DFT results

am-InGaZnO₄, O atom (bonded to 1 In, 1 Ga and 1 Zn; 2.69 Å from the defect) at interstitial H (charge +1; as a hydroxyl; nearest metals Ga at 2.6 Å, In at 2.6 Å, Zn at 2.6 Å, Zn at 2.9 Å and Ga at 3.2 Å) by r2SCAN (remark: such values missed their lab check; a learned potential made the glass; includes a lasting rearrangement of the glass; the sign means little, as η is near 1) → oxygen-17 quadrupolar coupling C_Q 4.52 MHz, EFG asymmetry parameter η 0.92